| Compound | Symmetry | Theory | Result |
|---|---|---|---|
| YAu8In2 | C2/m | r2SCAN | ρλ along the worst axis 21.1 ×10⁻¹⁶ Ω m² |
| Na6HfF12 | P-1 | r2SCAN | convex hull distance ΔE_hull 58 meV atom⁻¹; cohesion energy 4.16 eV per atom; ρ 3.43 g/cm3; E_form (SOC) -2.931 eV per atom |